DFT results

| Compound | Symmetry | Theory | Calculated band gap [eV] |
|---|---|---|---|
| Ti2NbNi | Cmmm, No. 65 | LDA | 0.00 |